Simulation summary

Zr3HfO8 in Pmm2, no. 25, -1% uniaxial deformation along [010] by PET-MAD-S 1.6 (machine-learned potential) => strain energy 0.994 meV atom⁻¹, applied uniaxial stress (σ > 0 for tension) -2.731 GPa
SnCoCuAg in F-43m, no. 216 by PBEsol => DOS near EF (about ±0.2 eV) 0.682 states/eV per atom, avg. Fermi velocity vF 4.570 10⁵ m/s, near-EF spin polarization -32.28 %, largest atomic spin magnetic moment 0.636 μB